Calculated properties

At the HISS level, a slab cut parallel to the (001) plane of Sc2ZrN3 (~10 Å thick ({110} of the parent cubic lattice), outermost Sc replaced by Al) shows a calculated bandgap of 0.00 eV.
According to HSE06 hybrid DFT, Ti2TaSi5Ge (space group P1, No. 1) has a calculated bandgap of 0.00 eV.
According to DFT (PBEsol), a (0001) slab of Ti3Nb2Al2 (space group R-3m, No. 166) (film 13.3 angstroms in thickness) has a calculated bandgap of 0.00 eV.
At the r2SCAN meta-GGA level, a (110) slab of Sr5Ca (space group P4/mmm, No. 123) (film 13.1 angstroms in thickness) shows a calculated bandgap of 0.00 eV.